Simulation summary

crystal & case & theory & remark & log10 rate constant (cm3 molecule-1 s-1, 100 °C, high-P limit) & log10 rate constant (cm3 molecule-1 s-1, 200 °C, high-P limit) & log10 rate constant (cm3 molecule-1 s-1, 300 °C, high-P limit) & log10 rate constant (cm3 molecule-1 s-1, 400 °C, high-P limit) \\
\hline
homogeneous gas reaction GeCl4 + SiHCl → GeCl3SiHCl2 (bond insertion) & - & transition-state theory with Eckart tunneling on CCSD(T)//ωB97X-D3(BJ) & the same calculation in ωB97M-V missed its lab check on rates; may be far slower at low pressure; its basis overbinds saddles with such heavy atoms, so the barrier is probably too low & -16.1 & -15.7 & -15.4 & -15.2 \\
gas-phase protolysis Cu(hfac)(vtms) + HI → Cu(vtms)I + Hhfac & Hhfac: hexafluoroacetylacetone (enol), hfac: hexafluoroacetylacetonate, vtms: vinyltrimethylsilane, SiC5H12 & transition-state theory with Eckart tunneling on PBE0-D3(BJ)//ωB97X-D3(BJ) & the same calculation in ωB97M-V missed its lab check on rates & -14.2 & -14.1 & -14.1 & -14.1 \\
exchange reaction HfH3F(g) + SiH4(g) → HfH4(g) + SiH3F(g) & - & transition-state theory with Eckart tunneling on PW6B95-D3(BJ)//ωB97X-D3(BJ) & not checked against measurements & -27.8 & -24.1 & -21.8 & -20.2 \\